crystal & symmetry & system & method & remark & result \\
\hline
isolated H atom on a suspended pristine bilayer of hexagonal SiO$_{2}$ & - & at the top of the permeation barrier & r2SCAN+rVV10 & - & ω$_{max}$ of the guest (harmonic, fixed sheet) 418 cm⁻¹; harmonic wavenumber ν̃ of the 2nd highest guest mode (rigid membrane) 401 cm⁻¹; harmonic wavenumber of the guest with the sheet held still (3rd highest mode, negative if imaginary) -274 cm-1 \\
gaseous [ScEt3]2 & - & - & PBE0-D3(BJ) & - & permanent electric dipole moment 0.32 D; orbital energy of the HOMO -5.95 eV; computed H-L gap 5.27 eV; ZPE correction to the electronic energy 996.2 kJ/mol; standard molar entropy S°_m(298 K) 730 J/(mol K); harmonic vibrational frequency of the most intense IR band 3053 cm⁻¹ \\
free-standing cubic (P-43m) ZrO$_{2}$(111) slab with 5 cation layers & - & at +1.5% biaxial strain, bare, held to its symmetry & one-shot HSE06 on r2SCAN+rVV10 orbitals and geometries & not checked against measurements & energy of the equally strained parent crystal relative to the unstrained bulk monoclinic (P21/c) phase 142.2 meV per cation \\
monoclinic HfO$_{2}$ & P2$_{1}$/c & defect pair of a Nb-for-Hf substitution and a vacant O site (Nb$_{\mathrm{Hf}}$–Va$_{\mathrm{O}}$), on O bonded to 4 Hf at 2.20 Å on average, magnetization 2 μB per cell at charge -1 and 1 μB per cell at charge -2 & DD-r2SCAN & such values missed their lab check & structural relaxation energy of the q = -1 state from the atomic positions of the q = -2 state 0.87 eV; S (q = -1, from the q = -2 geometry) 24; effective harmonic phonon energy of the q = -1 potential energy curve in the -1/-2 configuration coordinate diagram 28 meV; structural relaxation energy of the q = -2 state from the atomic positions of the q = -1 state 0.76 eV; S (q = -2, from the q = -1 geometry) 21; effective harmonic phonon energy of the q = -2 potential energy curve in the -1/-2 configuration coordinate diagram 28 meV \\